DFT results

We ran ωB97M-V//ωB97X-D3(BJ) on gas-phase decomposition of the ZnCl(NC4H8)⁻ anion to NC4H8⁻ and neutral ZnCl (ligand: pyrrolidino) (remark: not checked against measurements) and found that its dissociation energy D_0 is 2.87 eV. We ran ωB97M-V//ωB97X-D3(BJ) on the gas-phase dissociation SnH(SiH3)⁻ → SnH⁻ + SiH3 (remark: not checked against measurements) and found that its dissociation energy D_0 is 2.66 eV. We ran ωB97M-V//ωB97X-D3(BJ) on the gas-phase dissociation GaH(NH2)2⁻ → Ga(NH2)2 + H⁻ (remark: not checked against measurements; the ion is at best metastable) and found that its dissociation energy D_0 is 2.43 eV. We ran ωB97M-V//ωB97X-D3(BJ) on O⁺ elimination from ReO2Cl⁺ in vacuum to yield ReOCl (remark: not checked against measurements) and found that its dissociation energy D_0 is 10.45 eV. When the gas-phase reaction ZnClBr⁻ → ZnBr⁻ + Cl is calculated with ωB97M-V//ωB97X-D3(BJ) (remark: not checked against measurements), the dissociation energy D_0 is 3.29 eV. We ran ωB97M-V//ωB97X-D3(BJ) on SnF(OH)2⁺ → OH⁺ + SnF(OH) (gas phase) (remark: not checked against measurements) and found that its dissociation energy D_0 is 5.92 eV. We ran ωB97M-V//ωB97X-D3(BJ) on the gas-phase dissociation Ti(GeH3)Cl3⁺ (rearranged) → Ti(GeH3)Cl2⁺ (rearranged) + Cl (remark: not checked against measurements; a ground state's spin is unsure) and found that its dissociation energy D_0 is 4.11 eV. When the gas-phase dissociation GaCl2(OCH2CF3)⁺ → GaCl2 + OCH2CF3⁺ (rearranged) is calculated with ωB97M-V//ωB97X-D3(BJ) (remark: not checked against measurements), the dissociation energy D_0 is 1.23 eV. When the gas-phase dissociation GeH2(NMe3)⁺ → GeH(NMe3)⁺ + H is calculated with ωB97M-V//ωB97X-D3(BJ) (remark: not checked against measurements), the dissociation energy D_0 is 1.97 eV. We ran ωB97M-V//ωB97X-D3(BJ) on the gas-phase dissociation CCl2Br⁺ → CClBr⁺ + Cl (remark: not checked against measurements) and found that its dissociation energy D_0 is 3.98 eV. When the dissociation of CoF2(OH)⁺ into CoF2⁺ and OH in the gas phase is calculated with ωB97M-V//ωB97X-D3(BJ) (remark: not checked against measurements; a ground state's spin is unsure), the dissociation energy D_0 is 1.68 eV. We ran ωB97M-V//ωB97X-D3(BJ) on the gas-phase reaction MoO2Cl(OH)⁻ → MoO2(OH)⁻ + Cl (remark: not checked against measurements) and found that its dissociation energy D_0 is 4.43 eV. When the gas-phase dissociation IrOCl4⁻ → IrCl4⁻ + O is calculated with ωB97M-V//ωB97X-D3(BJ) (remark: not checked against measurements; unsure, as CCSD(T) disagrees), the dissociation energy D_0 is 2.83 eV. When gas-phase decomposition of the TiF2(OH)2⁻ anion to OH⁻ and neutral TiF2(OH) is calculated with ωB97M-V//ωB97X-D3(BJ) (remark: not checked against measurements), the dissociation energy D_0 is 3.73 eV. When the gas-phase dissociation Ir(MeCp)(cod)⁺ → Ir(cod) + MeCp⁺ (cod: 1,5-cyclooctadiene) is calculated with ωB97M-V//ωB97X-D3(BJ) (remark: not checked against measurements; a ground state's spin is unsure), the dissociation energy D_0 is 6.48 eV. When the gas-phase dissociation Si(GeH3)(OMe)3⁺ → Si(GeH3)(OMe)2⁺ + OCH3 is calculated with ωB97M-V//ωB97X-D3(BJ) (remark: not checked against measurements), the dissociation energy D_0 is 2.40 eV. When the gas-phase dissociation AlCl3(NCMe)⁺ → AlCl2(NCMe) + Cl⁺ (NCMe: acetonitrile) is calculated with ωB97M-V//ωB97X-D3(BJ) (remark: not checked against measurements), the dissociation energy D_0 is 8.54 eV. We ran ωB97M-V//ωB97X-D3(BJ) on the gas-phase dissociation dmae⁺ (rearranged) → CH2NMe2 + HCHO⁺ (parent molecule: 2-dimethylaminoethoxyl radical) (remark: not checked against measurements) and found that its dissociation energy D_0 is 6.08 eV. We ran ωB97M-V//ωB97X-D3(BJ) on gas-phase decomposition of the WCl2(NH2)⁻ anion to NH2⁻ and neutral WCl2 (remark: not checked against measurements; a ground state's spin is unsure) and found that its dissociation energy D_0 is 4.64 eV. We ran ωB97M-V//ωB97X-D3(BJ) on the gas-phase dissociation Ru(Me-amd)(CO)2⁺ → Ru(Me-amd)(CO) + CO⁺ (Me-amd: N,N'-dimethylacetamidinato) (remark: not checked against measurements; a ground state's spin is unsure) and found that its dissociation energy D_0 is 9.29 eV. We ran ωB97M-V//ωB97X-D3(BJ) on the dissociation of C2H⁻ into CH and C⁻ in the gas phase (parent molecule: ethynyl radical) (remark: not checked against measurements) and found that its dissociation energy D_0 is 9.28 eV. We ran ωB97M-V//ωB97X-D3(BJ) on the gas-phase dissociation Hf(CH2Ph)Cl3⁻ (rearranged) → Hf(CH2Ph)Cl2 + Cl⁻ (remark: not checked against measurements) and found that its dissociation energy D_0 is 2.57 eV. We ran ωB97M-V//ωB97X-D3(BJ) on the gas-phase dissociation Mo(iPrCp)H2⁻ → Mo(iPrCp)H⁻ + H (remark: not checked against measurements; a ground state's spin is unsure) and found that its dissociation energy D_0 is 3.11 eV. We ran ωB97M-V//ωB97X-D3(BJ) on the gas-phase dissociation CH3CO⁺ → CH2=C=O + H⁺ (parent molecule: acetyl radical) (remark: not checked against measurements) and found that its dissociation energy D_0 is 8.30 eV. We ran ωB97M-V//ωB97X-D3(BJ) on the gas-phase dissociation GaBr3(py)⁺ → GaBr3⁺ + pyridine (py: pyridine) (remark: not checked against measurements) and found that its dissociation energy D_0 is 2.77 eV. We ran ωB97M-V//ωB97X-D3(BJ) on the gas-phase dissociation Sn(OH)(acac)⁻ → Sn(acac)⁻ + OH (acac: acetylacetonato) (remark: not checked against measurements; a ground state's spin is unsure) and found that its dissociation energy D_0 is 4.22 eV. We ran ωB97M-V//ωB97X-D3(BJ) on the gas-phase dissociation CH2SiMe3⁺ (rearranged) → SiMe3 + CH2⁺ (parent molecule: trimethylsilylmethyl radical) (remark: not checked against measurements) and found that its dissociation energy D_0 is 8.36 eV. We ran ωB97M-V//ωB97X-D3(BJ) on the gas-phase dissociation SnMe2(NH2)2⁺ → SnMe(NH2)2 + CH3⁺ (remark: not checked against measurements) and found that its dissociation energy D_0 is 4.51 eV. We ran ωB97M-V//ωB97X-D3(BJ) on the gas-phase dissociation InMeF⁻ → InMe⁻ + F (remark: not checked against measurements) and found that its dissociation energy D_0 is 5.45 eV. We ran ωB97M-V//ωB97X-D3(BJ) on the dissociation of SbCl2I⁻ into SbClI and Cl⁻ in the gas phase (remark: not checked against measurements) and found that its dissociation energy D_0 is 1.73 eV. When the gas-phase dissociation c-C4H3F5⁻ (much stretched) → C4H2F5 (SMILES FC1[CH]C(F)(F)C1(F)F) + H⁻ (parent molecule: 1,1,2,2,3-pentafluorocyclobutane) is calculated with ωB97M-V//ωB97X-D3(BJ) (remark: not checked against measurements; the ion is at best metastable), the dissociation energy D_0 is 3.23 eV. When Cl⁺ elimination from SiCl(SH)⁺ in vacuum to yield Si(SH) is calculated with ωB97M-V//ωB97X-D3(BJ) (remark: not checked against measurements), the dissociation energy D_0 is 8.32 eV.